First-principles data

PBEsol+D3(BJ) predicts that CuTlTe₂ in P4̄m2 has an isotropic shear modulus μ (Hill approximation) of 16.52 GPa, a Young's modulus (Voigt–Reuss–Hill average) of 44.86 GPa, an elastic stiffness c11 of 77.44 GPa, an elastic stiffness c12 of 33.75 GPa, an elastic stiffness c13 of 45.81 GPa and an elastic stiffness c33 of 66.35 GPa.